We ran r²SCAN, with a core hole on Bi3SbAs2 (No. 8) (element: Bi) and found that its mean Bi 4f7/2 core-level binding energy from core-hole calculations is 157.13 eV and its site-to-site spread in Bi 4f7/2 binding energy (max − min) is 0.39 eV.